Calculated properties

When the reaction Si-H* + InMe3 → Si-InMe2* + CH4 (ligand exchange on a hydrogen-ended surface) on 4H-SiC(0001), with one H on each top Si atom (0.98 nm² cell) is calculated with HSE06-D3(BJ)//r2SCAN+rVV10 (remark: on the hexagonally stacked one of this polytype's two terraces), the lowest unoccupied energy level of the product slab with respect to vacuum, without any gaseous by-product is -2.98 eV. We ran HSE06 on r2SCAN geometries on an H atom (neighbours Ga at 1.55 Å (which has 3 O); nearest O at 2.71 and 2.83 Å) at an O vacancy holding one H (charge +1; as H on metal; the missing O was bonded to 3 Ga; nearest metals Ga at 1.9 Å, Ga at 2.4 Å, Ga at 2.8 Å, Zn at 2.9 Å and Zn at 3.4 Å) in amorphous Ga-Zn-O with Ga:Zn = 1:1 (remark: such values missed their lab check, which had only other elements; a learned potential made the glass) and found that its nuclear quadrupole coupling constant C_Q of ²H is 0.078 MHz and its η$_Q$ is 0.02. We ran r2SCAN+rVV10 on the band of the Ru-C stretch of C bonded to Ni, O and Ru (mixed with the motion of the slab's own bonds; skeletal bend at Ni bonded to three C and three Ru; 2 modes per cell) at the reacting site after the step Ni(CO)4 → Ni(CO)3* + CO* on clean Ru(0001) (cell area 1.0 nm²) (remark: such values missed their lab check in r2SCAN+rVV10; the product may have lower forms) and found that its intensity-weighted average harmonic wavenumber is 448 cm-1. When a defect pair of F at the O position and Y at the Zr position in ordered Hf$_{0.5}$Zr$_{0.5}$O$_2$ (Pc) (polar orthorhombic phase, Hf and Zr in alternate (001) planes, charge -1, spin 1/2, on the O site with 1 Hf and 2 Zr at a mean 2.11 Å, about C1 symmetry, nucleus: O with 2 Hf at 2.14 to 2.18 Å and 2 Zr at 2.14 to 2.18 Å, 2.18 Å from the atom with the most spin) is calculated with DD-PBE0 on HSE06 geometries (remark: this charge is never the stable one), the ¹⁷O isotropic hyperfine coupling constant is -1.86 MHz, the ¹⁷O dipolar hyperfine coupling T (A∥ = a$_{iso}$ + 2T) is -6.48 MHz, the ¹⁷O quadrupole coupling constant is -0.80 MHz and the Voronoi spin population of the atom is 0.078 electrons. When a surface Al atom (bonded to 3 N, and to Cl of the adsorbate; level with the adsorbate-free surface's top heavy atom) beside reacted SiHCl3 (split into Cl2HSi (on Al and N) and Cl (on Al)) on pristine AlN (10$\bar{1}$0) facet (adsorbed at an areal density of 1.08/nm²) is calculated with r2SCAN on r2SCAN+rVV10 geometries (remark: other products may be lower), the Bader effective charge of aluminum in the ground state is 2.41 e and the Bader charge on Al in the core-hole state, including the charge of the hole is 2.66 e. When a Ga atom (bonded to 4 O; to 5 O without the defect; 2.13 Å from the defect) at an O vacancy (charge +2; the missing O was bonded to 2 In, 1 Ga and 1 Zn; nearest metals Ga at 2.1 Å, In at 2.3 Å, Zn at 2.6 Å, In at 3.1 Å and Zn at 3.3 Å) in amorphous indium gallium zinc oxide with an atomic ratio of In:Ga:Zn = 1:2:1 is calculated with r²SCAN (remark: such values missed their lab check; a learned potential made the glass), the C_Q(⁷¹Ga) is -18.4 MHz and the η$_Q$ is 0.84. When Al(CH3CH(CH2)CH3)3 adsorbed on Al/Ni-terminated NiAl(110) precovered with 1.8 CH3CH(CH2)CH3 per nm² (surface cell area 1.64 nm²) is calculated with rev-vdW-DF2 (remark: an adsorbed state may be short-lived), the net Bader charge of the adsorbate is -0.16 e, the Δφ on adsorption is 0.17 eV and the maximum harmonic vibrational wavenumber of the adsorbate is 3027 cm-1. We ran ωB97M-V/SMD//B3LYP-D4 with 12 explicit outer waters plus a DLPNO-CCSD(T) correction found without them on the formation of neutral [Co(C$_2$O$_4$)(OH)(H$_2$O)$_3$] and H⁺ from the [Co(C$_2$O$_4$)(H$_2$O)$_4$]⁺ cation in water (ligand, in any protonation state: oxalate) (remark: the same calculation in ωB97M-V/SMD missed its lab check; the method's mean absolute error on like measurements is 1.9 log units; a large T1 diagnostic) and found that its pKa value at 25 °C is 7.0. When an O atom (bonded to 3 Zn; 2.63 Å from the defect) at an O vacancy (charge 0; the missing O was bonded to 3 Zn; nearest metals Zn at 1.5 Å, Zn at 1.7 Å, Zn at 1.7 Å, Zn at 2.9 Å and Zn at 3.2 Å) in amorphous In-Zn oxide (In:Zn = 1:2) is calculated with r²SCAN (remark: such values missed their lab check; a learned potential made the glass), the ¹⁷O quadrupolar coupling constant C_Q is 4.78 MHz and the η$_Q$ is 0.22. We ran rev-vdW-DF2 on the reaction Ni(tmeda)Cl2* + SiI3* → Ni(tmeda)Cl* + SiClI3* on Ni/Si-terminated NiSi(010) (axes b < a < c) (tmeda: tetramethylethylenediamine) (remark: this method missed its lab check; an adsorbate has partly split; the surface itself rearranges; a reactant or product has no intact minimum; further bonds break past the saddle) and found that its energy barrier measured from the isolated adsorbed reactants is 0.66 eV. When the band of the rock of CH3 bonded to C (mixed with the C-C stretch of CH3 bonded to C; the 2nd highest in wavenumber of 3 such; one mode per cell) at the reacting site after the step O-H* + SiMe3(OEt) → O-SiMe2(OEt)* + CH4 on amorphous SiO$_2$ surface model (OH coverage = 4.1 nm⁻²) (cell area 1.5 nm²) is calculated with rev-vdW-DF2 (remark: such values missed their lab check in r2SCAN+rVV10; one small patch, and a learned potential made the glass; the product may have lower forms), the harmonic vibrational frequency is 1082 cm-1. When interstitial H at the perfect screw dislocation in GaAs (F$\bar{4}$3m) (Burgers vector 1/2⟨110⟩, line along ⟨110⟩, core structure: glide set, reconstructed with a double period, one defect per 16.0 Å of line) is calculated with r²SCAN, the d$_{NN}$(H), bulk, q = +1 is 1.54 Å and the Lowdin charge of H, bulk defect in charge state +1 is -0.03 e.